Calculated properties

According to r2SCAN+rVV10, Al8Ni2Rh3AgIr2 (Amm2, orthorhombic) has a DOS within ~0.4 eV of E_F of 0.375 states/eV per atom.

At the HISS level, RuIr5Ta2Ge4 (I4/mmm, tetragonal) shows a volume of 14 Å3/atom.

At the DFT-PBEsol level, MnKCl3 (Pm-3m, cubic) ((111) plane strained biaxially by -3%, remaining dimensions unchanged) shows a largest on-site spin moment of 4.093 μ_B and a mean in-plane stress (negative in compression) of -3.068 GPa. In experiments on unstrained MnKCl3 (orthorhombic, Pnma), the ordered moment is 3.78 μB (for Mn, 1.4 K).

According to DFT-r2SCAN, CuZr3N (Cmcm, orthorhombic) has a compression modulus of 153 GPa.

According to optB88-vdW, Ta2MoSe4Te2 (P3m1) (+4.5% biaxial strain in the (0001) plane, other dimensions held) has a DOS within ~0.2 eV of E_F of 0.747 states/eV per atom.

At the RPA@PBEsol level, MnFe (R-3m, rhombohedral) (remark: not the ground state; doubtful: it includes the strain energy of another functional's geometry) shows a total energy with respect to the Pmma structure of 77.77 meV per atom.

According to DFT-PBEsol, MoTi5CrN7 (R3m, rhombohedral) (lattice fixed to that of CrTi5HfN7) has a DOS within ~0.4 eV of E_F of 0.472 states/eV per atom, a near-E_F spin polarization of 1.37 % and a largest on-site spin moment of 2.004 μ_B.

According to SCAN, LaOs4As12 (Im-3) (at 6 GPa) has a DOS within ~0.4 eV of E_F of 0.511 states/eV per atom.

According to DFT-r2SCAN, Sc5Si4 (C2/m, monoclinic) has an enthalpy of formation of -0.8 eV/atom.

At the DFT-PBEsol level, Hf2VRu (P4/mmm) (on the lattice of Hf2TaRu) shows a DOS within ~0.2 eV of E_F of 1.313 states/eV per atom, a mean Fermi velocity ⟨v_F⟩ of 3.173 10⁵ m/s, a G_VRH of 66.39 GPa, an E_VRH of 170.1 GPa, an elastic stiffness coefficient c11 of 252.7 GPa and an elastic stiffness coefficient c12 of 79.81 GPa.

At the MACE-MPA-0 (machine-learned potential) level, PtCoMnMg (F-43m, cubic) shows a longitudinal acoustic velocity (polycrystalline average) of 4.666 km/s, an isotropic aggregate V_S of 2.279 km/s and a Debye temperature Θ_D from the average sound velocity of 315.8 K.

According to rev-vdW-DF2, HfW2S8 (P-3m1) has a ρ of 4.837 g/cc, an average nearest-neighbor distance ⟨d_NN⟩ of 2.215 Å, a length of lattice vector a of 7.211 Å, a c of 6.118 Å and an avg. 1NN shell distance (S site) of 2.200 Å.

According to v2-sregTM, Ni7Rh (Fm-3m, cubic) ((001) biaxial strain, ε = -2.4%) has a DOS within ~0.2 eV of E_F of 1.327 states/eV per atom, a near-E_F spin polarization of -66.97 % and a largest on-site spin moment of 0.807 μ_B.

According to PET-MAD-S 1.6 (machine-learned potential), PtZrGe (Pnma, orthorhombic) has a compression modulus of 154 GPa.

At the DFT-HSE06 level, SnCa6SiO2 (P4/mmm, tetragonal) (ordered P4/mmm structure with 33% unlike-atom pairs) shows a volume of 22 Å3/atom.

At the PET-OMat-S (machine-learned potential) level, MnYC (P4_2/mmc, tetragonal) (remark: not the ground state) shows a volume of 16 Å3/atom.